[r2SCAN] Ba3Zn4Si2 (C2/m): shear modulus = 24.6 GPa, Young's modulus = 61.6 GPa, Poisson ratio = 0.25, density = 4.91 g/cm³, hydrostatic bulk modulus = 41.2 GPa, universal anisotropy index = 0.21
[r2SCAN] Sr3Cu4Zn2 (C2/m): shear modulus = 18.6 GPa, Young's modulus = 49.3 GPa, Poisson ratio = 0.32, density = 5.17 g/cm³, hydrostatic bulk modulus = 45.3 GPa, universal anisotropy index = 0.14